First-principles data

Calculations on the (Va_O + Hᵢ) complex in hexagonal GeO₂ (charge -1, atom: Ge with 3 O at 1.78 to 1.80 Å and 1 Ge at 2.51 Å, 1.5 Å from the defect) with r2SCAN (remark: the vacancy's electrons may be shared out unevenly) yield a ground-state q_Bader(Ge) of 1.79 e and a shift in the QTAIM atomic charge of Ge from its value in the defect-free crystal of -0.73 e.
With r2SCAN, we obtain for an extra Ge atom in amorphous W2C (relaxed from the largest voids, mean over sites) (remark: a learned potential made the glass) an electrons lost by Ge at the lowest-barrier hop's transition state (Bader analysis) of -0.23 e, a volume assigned to germanium by Bader partitioning at the transition state of the lowest-activation-energy hop of 15.0 Å³, a m_Ge at the transition state (TS) of the lowest-barrier hop of 0 μ_B and a closest-atom distance from Ge at the transition state of the lowest-barrier diffusion hop of 2.21 Å.
With r2SCAN, we obtain for a Ge_Si center in orthorhombic Si₂N₂O [Cmc2₁, orthorhombic] (charge -2, atom: Ge with 1 O at 1.83 Å and 2 N at 2.03 to 2.04 Å, part of the defect) (remark: metastable, as the same atoms form a lower defect) a ground-state q_Bader(Ge) of 1.21 e.
Calculations on (111) cleavage through a layer of substitutional Ge on Si sites in cubic Si [Fd-3m, cubic] (3.9 Ge per nm² or 1 per 2 primitive cells of the plane, neutral cell, cut between atomic planes 2.36 Å apart, with Ge in the crystal before cleaving) with r2SCAN yield a Ge Bader charge of -0.41 e, a d_min(Ge-Si) of 2.381 Å and an out-of-plane expansion at the sheet of 0.04 Å.
Calculations on a surface Ge atom (bonded to 3 Ge, and to N of the adsorbate; 0.3 Å below the adsorbate-free surface's top heavy atom) beside the adsorbed product of the step SiH3(NiPr2) → SiH3* + NiPr2* on bare Ge(100), with buckled dimers (p(2×2)) (coverage 0.78 per nm²) with r²SCAN on r²SCAN+rVV10 geometries (remark: the product may have lower forms) yield a ground-state partial charge on Ge from Bader analysis of 0.60 e and a Bader charge on core-ionised Ge, counting the hole's positive charge of 0.35 e.
Calculations on Ge diffusion by exchange with a vacancy in trigonal tungsten carbide W₂C [P-31m, trigonal] (on W's site, paired with a vacancy of W) with r2SCAN yield a net Bader charge of the Ge atom in the transition state of 0.33 e, a μ(Ge) at the transition state of 0 μ_B, a relaxation volume ΔV_rel at the transition state of -1.9 Å³, a minimum Ge-C distance at the transition state of 2.14 Å and a minimum Ge-W distance at the transition state of 2.51 Å.
Calculations on Ge diffusion by exchange with a vacancy in cubic ruthenium silicide RuSi [Pm-3m, cubic] (on Ru's site, paired with a vacancy of Ru) with r2SCAN yield a net Bader charge of the Ge atom in the transition state of -0.39 e, a μ(Ge) at the transition state of 0 μ_B, a relaxation volume ΔV_rel at the transition state of 9.5 Å³, a minimum Ge-Si distance at the transition state of 2.26 Å and a minimum Ge-Ru distance at the transition state of 2.55 Å.
Calculations on an extra Ge atom in amorphous Ta50C25N25 (relaxed from the largest voids, mean over sites) with r2SCAN (remark: a learned potential made the glass) yield a Bader partial charge of germanium at rest, not at the saddle point of -0.57 e, a V_Bader(Ge) at the energy minimum of 17.0 Å³, a magnetic moment on Ge at its relaxed site of 0 μ_B and a distance from Ge to its nearest neighbor at rest of 2.27 Å.
Calculations on the (Ge_In + Mg_In) complex in bixbyite In₂O₃ [Ia-3, cubic] (charge 0, on the In site with 6 O at 2.18 Å and the In site with 6 O at 2.13 to 2.23 Å, atom: Ge with 6 O at 1.91 to 2.00 Å, part of the defect) with r2SCAN yield a ground-state q_Bader(Ge) of 2.45 e.
With r2SCAN, we obtain for migration of the Ge interstitial in hexagonal tantalum nitride TaN [P-62m, hexagonal] a Q_Bader(Ge), lowest-energy state of -0.74 e, a m_Ge, lowest-energy state of 0 μ_B, a ΔV_rel (ground state) of 20.3 Å³, a minimum Ge-N distance in the ground state of 2.21 Å and a minimum Ge-Ta distance in the ground state of 2.32 Å.
Calculations on a single interstitial Ge atom in a-Si₄O₅N₂ (charge 0, mean over cells' lowest sites) with r2SCAN (remark: a learned potential made the glass) yield a net Bader charge of Ge of 0.74 e and a net spin magnetization of 0.0 μ_B.
Calculations on the (Ge_Y + Zr_Y) complex in C-type Y₂O₃ (charge -2, on the Y site with 6 O at 2.25 to 2.33 Å and the Y site with 6 O at 2.28 Å, atom: Ge with 2 O at 1.99 to 2.04 Å, part of the defect) with r2SCAN yield a ground-state q_Bader(Ge) of 0.18 e.
With r2SCAN, we obtain for diffusion of the Ge_Ti-Va_Ti complex in tetragonal Ti₂CN [I4₁/amd, tetragonal] (an ordered alloy) a net Bader charge of the Ge atom in the transition state of 1.37 e, a μ(Ge) at the transition state of 0 μ_B, a relaxation volume ΔV_rel at the transition state of 7.3 Å³, a minimum Ge-C distance at the transition state of 1.92 Å, a minimum Ge-N distance at the transition state of 2.03 Å and a minimum Ge-Ti distance at the transition state of 2.44 Å.